Computed values

RPBE on r2SCAN geometries predicts that diffusion of interstitial palladium in MoC [P-6m2] (remark: not checked against measurements) has a migration barrier within the (001) plane of 1.60 eV, an Em (3D) of 2.97 eV, a formation energy of the highest transition state for Pd migration, referenced to bulk Pd of 10.85 eV, an energy cost of the true interstitial over the most stable form, where it replaces a host atom on its site of 0.97 eV and an interstitial migration energy Em along a path that never takes a substitutional site of 2.41 eV. r2SCAN on HSE06 geometries gives titanium at the hafnium position (Ti_Hf) in hafnon (HfSiO4) (charge -2, spin 1, about Cs symmetry, nucleus: Ti with 8 O at 2.12 to 2.71 Å, part of the defect and with the most spin) (remark: transition-metal guests' couplings missed their lab check; the orbital term is left out, and may be large; in a test radical the isotropic part was over 25% off the all-electron value) an axial component of the ⁴⁷Ti hyperfine tensor, (A∥ − a_iso)/2 of -4.44 MHz. GGA-PBEsol predicts that randomly distributed Mg_Ta substitutional defects in Ta [Im-3m] (c = 3.0/100 per lattice site) has a density ρ of 16.6 g/cm3 and a ΔV/V0 vs. the defect-free crystal with equal site count (uncertainty ≥ 0.5 percentage points) of 0.3 %. r²SCAN gives a freestanding 0.71-nm-thick (111)-oriented thin film of Ag [Fm-3m] (3 atomic layers thick, top surface covered by an ordered fluorine overlayer at 6.9 atoms nm⁻²) (remark: this method missed its lab check on elements' work functions) a mean work function φ (upper and lower surfaces) of 5.62 eV. r2SCAN+rVV10 predicts that Co diffusion along the coherent interface of Cu(111) with two sheets of h-BN (commensurate 1:1 interface supercell, rotated 0°, BN strained 0.7%/0.7%) (remark: the same calculation in r2SCAN missed its lab check; an idealized interface) has a solute segregation energy from the preferred site in bulk copper (negative for binding) of 0.01 eV. r²SCAN gives an O atom (bonded to 3 Ga; 3.66 Å from the defect) (the higher in shift of 2 such) at interstitial H (charge -1; as a hydroxyl; nearest metals Ga at 2.4 Å, Ga at 2.4 Å, Ga at 2.5 Å, Ga at 2.7 Å and In at 2.9 Å) in amorphous In-Ga oxide (In:Ga = 1:2) (remark: not checked against measurements; a learned potential made the glass; metals trap two of the electrons, and in HSE06 such forms are almost never as stable as charge +1; includes a lasting rearrangement of the glass; without the cell's charged background, about 0.2 eV higher per unit of positive charge; with the core hole its sign may differ) a ΔEB(O 1s, initial state) with respect to the pristine-film O average of 1.12 eV and a defect-induced initial-state shift in the O 1s binding energy of the same atom of 0.25 eV. r2SCAN with semicore states predicts that an O atom (bonded to 1 Ga and 3 Zn at 1.85 to 2.05 Å) in amorphous In-Ga-Zn-O (In:Ga:Zn = 1:4:1) (undefected host, quenched structure no. 4) (remark: such values missed their lab check; a learned potential made the glass; the sign means little, as η is near 1) has a ¹⁷O quadrupole coupling C_Q (eQV_zz/h) of -2.69 MHz. DD-r2SCAN gives the bismuth-silicon pair (Bi_Si–Si_i) in c-Si (net magnetization 0 μB (q = +1), 1 μB (q = 0), metastable geometry for q = 0) a ΔQ (+1/0) of 1.37 amu^½ Å and a largest shift in atomic position between the relaxed +1 and 0 charge states of 0.10 angstrom. r2SCAN + T-matrix and Boltzmann transport predicts that interstitial Fe in wurtzite GaN [P63mc] (charge +2, 4 unpaired electrons, no free-carrier scattering, 1e20 defects/cm³, 300 K, relaxation-time approximation) (remark: this method missed its lab check on dopants that give free carriers; the defect's scattering is probably a little low; leaves out scattering by the defect's spin or reorientation) has a vibrational frequency below which modes carry 50% of the phonon heat flux of 1.7 THz and a phonon MFP at 50% thermal conductivity accumulation of 1100 nm. RPBE//r2SCAN+rVV10 predicts that the reaction Mn(PF3)2* + 2 Cl* → Mn vacancy + MnCl2(PF3)2(g) at a top Mn atom (originally bonded to 5 Cl) on MnCl2 surface with (10-14) orientation (1.58 nm² supercell) (remark: not checked against measurements; a state may be metastable) has an energy to desorb the etch product of 0.04 eV. ωB97X-D3(BJ) predicts that the transition state of the gas-phase ligand exchange Ti(CH3)Cl3 + BCl3 → TiCl4 + BCl2CH3 (singlet path) has a modulus of the imaginary frequency ω‡ of 247 cm⁻¹, a bond length d_Ti–Cl of the additional bond between the two reacting species of 2.81 angstrom, an order of the additional titanium-chlorine bond between the two reacting species from Mayer analysis of 0.25 and an overall charge on the first reactant's atoms by Hirshfeld (stockholder) partitioning of -0.21 e. LDA on r2SCAN+rVV10 geometries predicts that a freestanding (011)-oriented HfO2 thin film 8 cation layers thick, cut from the ferroelectric orthorhombic Pca2_1 phase (polar axis along c, 3 O per surface replaced by 2 F each, per 37 Å² cell) (remark: not checked against measurements) has a vacuum-level shift on going from the negatively to the positively polarised face of -0.55 eV. r2SCAN ΔSCF predicts that the metal atom (of those within 4 Å) whose 1s level changes most at interstitial H (charge +1) in amorphous oxide of Ga and Zn in the atomic ratio 2:1 (remark: not checked against measurements; a learned potential made the glass; without the cell's charged background, about 0.2 eV higher per unit of positive charge; some sites include a lasting rearrangement of the glass) has a lowest Zn 2p binding energy shift among 13 Zn sites with respect to the Zn average in the defect-free film of -0.29 eV and a Zn 2p BE shift vs. the defect-free film's Zn mean (highest of 13 sites occupied by Zn) of 0.78 eV. ωB97M-V/SMD//B3LYP-D4 gives the third saddle point along the aqueous acidic hydrolysis path of the Si-O bond of Si(OSiH3)F2-OSiH3 (cluster model for SiO2) with H3O⁺ (6 further explicit waters, etchant at 1 mol/L, associative path; at this point: H transfer) a Wiberg bond order (WBO) of the silicon–oxygen bond to the leaving group of 0.45, an IAO-derived charge of the silicon center of 1.96 e and an IAO partial charge of the leaving oxygen atom of -0.89 e. rev-vdW-DF2 predicts that the band of the O-H stretch of hydrogen-bonded OH bonded to Si (the 2nd highest in wavenumber of 3 such; one mode per cell) at the reacting site before the step O-H* + (O)2Hf(NEtMe)2* → (O)3Hf(NEtMe)* + HNEtMe (earlier: Hf(NEtMe)4 binds at O-H and loses NEtMe as HNEtMe, then the grafted group loses NEtMe as HNEtMe to another O-H) on amorphous SiO2 with 4.1 OH per nm² (1.5 nm² cell) (remark: not checked against measurements; one small patch, and a learned potential made the glass) has an integrated IR absorption intensity per cell, polarised along the surface normal of 21 km/mol. optB88-vdW//rev-vdW-DF2 gives AlHF2* → AlHF* + F* on the Al-terminated Ni2Al3(10-11) surface (remark: the same calculation in rev-vdW-DF2 missed its lab check) an activation energy from the adsorbed reactant of 0.55 eV and a transition-state energy relative to the gas-phase reactant of -1.88 eV. r2SCAN+rVV10 predicts that polar orthorhombic (Pca21) ZrO2 with Nd on 6.25% of the cation sites and compensating vacancies on 1.56% of the O sites ((001) film at +2% biaxial strain, one quasi-random Zr30Nd2O63 cell, uniform polarization reversal with oxygen crossing the cation planes, through Pbcm) (remark: 4f levels left out) has a VTS per cation of 34.37 Å³ and a calculated E_gap (at the transition state) of 3.5 eV. PBEsol on r2SCAN geometries predicts that interstitial Zr in amorphous Ni55W45 (largest interstitial voids as initial sites, relaxed, arithmetic mean over sites) (remark: not checked against measurements; a learned potential made the glass; other atoms move most in some hops) has an E_sol(TS) of the lowest-barrier hop, ref. bulk Zr of 2.59 eV. RPBE on rescaled r2SCAN geometries predicts that a free-standing 2 nm thick (101) film of Al3Zr [I4/mmm] (D023 structure, 41 atomic layers, both faces Al-terminated and cut 0.49 Å above the next Al layer, 300 K, current along [1-1-1]) (remark: not checked against measurements) has a G_ball/W (ΔEF = -0.2 eV) of 6.12 G₀/nm, a G_ball/W (ΔEF = -0.1 eV) of 6.58 G₀/nm, a G_ball/W (ΔEF = +0.1 eV) of 4.75 G₀/nm and a G_ball/W (ΔEF = +0.2 eV) of 4.52 G₀/nm. r2SCAN+rVV10//rev-vdW-DF2 predicts that the elementary step SiH2I2* → SiH2I* + I* on the Si termination of NiSi2(111) at 8.7 nm⁻² Cl precoverage (supercell area of 1.15 nm²) (remark: the same calculation in rev-vdW-DF2 missed its lab check on clean surfaces' barriers; the surface itself rearranges; the barrier may be too high, as the path starts above the reactants' lowest state; the layer rearranges into a higher form than its reference, and a lower one may exist) has an activation energy from the adsorbed reactant of 2.70 eV. rev-vdW-DF2 gives the reaction Ta((CH3)3CN)(N(CH3)2)* → Ta(N(CH3)2)* + (CH3)3CN* on Al-terminated Al3Ta(110) precovered with 17.2 Al per nm² (supercell area of 1.4 nm²) (remark: this method missed its lab check on clean surfaces' barriers; the barrier may be too high, as the path starts above the reactants' lowest state; the saddle has no imaginary mode on a rigid slab; the surface itself rearranges; a lower path, on which other bonds change too, may exist) a transition-state destabilisation relative to the clean surface, both energies referenced to the gas (positive = less stable) of -0.30 eV. RPBE//r2SCAN+rVV10 predicts that the reaction O(surface) + 2 HF(g) → 2 F(surface) + H2O(g) on initially clean α-Al2O3(0001) after 1:2 replacement of oxygen by fluorine (5.1 O nm⁻² replaced) (1.37 nm² supercell) (remark: not checked against measurements) has a mean ΔE_rxn from 2.9 nm⁻² up to this coverage of -2.04 eV. HSE06-D3(BJ)//r2SCAN+rVV10 gives the reaction Mg (adatom) + Ga (top layer) → Mg (top layer) + Ga (adatom) (incorporation of an adatom) on clean GaP(110) (1.25 nm² cell) (remark: not checked against measurements) an incorporation energy (negative if favourable) of -0.39 eV. GGA-PBEsol predicts that the band of the Si-O stretch of O bonded to Si and two Zr (mixed with the skeletal bend at Si bonded to three C and O; one mode per cell) at the reacting site after the step O-H* + SiMe3(NMe2) → O-SiMe3* + HNMe2 on hydroxylated (001) face of monoclinic-phase ZrO2 with bridge-bonded OH at an areal density of 7.5 nm⁻² (1.1 nm² surface cell) (remark: such values missed their lab check in r2SCAN+rVV10; the product may have lower forms) has a harmonic wavenumber of 856 cm⁻¹.